Computed values

DFT-LDA run on wurtzite-structure GaN containing 16.7 at.% calcium and 16.7 at.% zirconium relative to total cations, stress-free, Ga32Ca8Zr8N48 SQS supercell, one configuration (remark: not checked against measurements) finished: lattice constant a = 3.325 Å, lattice constant c = 5.240 Å